- K4ZnSb2 [R-3m], (11-20) slab, 11.9 Å thin film: r²SCAN+rVV10 surface energy per unit area 0.33 J m⁻²
- (11$\bar{2}$0) Ga$_{3}$InLa$_{4}$ surface [R$\bar{3}$m], 10.6 Å thick: HSE06 hybrid DFT (remark: doubtful: it includes the strain energy of another functional's geometry) surface energy per unit area 0.88 J m⁻²
- (001) ThPo$_{2}$Br$_{2}$ surface [C2/m], 20.2 Å thick: GGA-PBEsol surface energy per unit area 0.08 J m⁻²
- (100) Ga$_{2}$Ni$_{2}$Ca surface [P4/nmm], 8.2 Å thick: HSE06 hybrid DFT (remark: doubtful: it includes the strain energy of another functional's geometry) surface energy per unit area 1.17 J m⁻²
- (11$\bar{2}$0) Al$_{2}$Ga$_{2}$NP$_{3}$ surface [R3m], 3.7 Å thick: GGA-PBEsol surface energy per unit area 0.51 J m⁻²
- (110) Zn$_{3}$Zr$_{2}$ surface [Fdd2], 7.7 Å thick: GGA-PBEsol surface energy per unit area 1.87 J m⁻²
- (010) GaAuAg$_{2}$F$_{6}$ surface [C2/m], 4.3 Å thick: SevenNet-l3i5 (machine-learned potential) surface energy per unit area 0.27 J m⁻²
- Pt2CuZn [I4/mmm], (100) surface, 5.9 Å film: PET-MAD-S 1.6 (machine-learned potential) surface energy per unit area 1.90 J m⁻²
- (100) TlSbO$_{4}$ surface [Cmmm], 6.9 Å thick: r2SCAN meta-GGA surface energy per unit area 1.70 J m⁻²
- (101) Cu$_{4}$As surface [I4/m], 9.3 Å thick: GGA-PBEsol surface energy per unit area 1.30 J m⁻²
- (001) Ca$_{2}$PN$_{3}$ surface [Cmce], 5.6 Å thick: TM (remark: doubtful: it includes the strain energy of another functional's geometry) surface energy per unit area 1.36 J m⁻²
- MgNi4P2 [R-3m], (11-20) surface, 3.8 Å film: PET-OMat-S (machine-learned potential) surface energy per unit area 1.28 J m⁻²